Simulation summary

According to PBEsol+U, the monoclinic MgCu2SiSe3Te (010) surface (Cm) (16.3 Å thick layer) (remark: doubtful: it includes the strain energy of another functional's geometry) has a surface energy per unit area of 0.53 J/m^2.